DFT results

compound  symmetry  system  theory  remark  ideal work of separation to form two relaxed surfaces [J/m²]
Co  P63/mmc  cleavage through a sheet of Ga on Co sites in the (0001) plane, 4.78 Ga per nm² or 1 per 4 primitive cells of the plane, neutral cell, cut between atomic planes 1.98 Å apart  DFT (PBEsol)  not checked against measurements  4.34
cubic Cu (copper)  #225  decohesion at a (111) layer of osmium atoms substituting for copper, 4.52 Os per nm² or 1 per 4 primitive cells of the plane, neutral cell, cut between atomic planes 2.06 Å apart  r²SCAN+rVV10 on r²SCAN geometries  not checked against measurements  4.12
cubic Al (aluminium)  #225  decohesion at a (111) layer of nickel atoms substituting for aluminum, 3.63 Ni per nm² or 1 per 4 primitive cells of the plane, neutral cell, cut between atomic planes 2.30 Å apart  DFT (r2SCAN)  not checked against measurements  1.983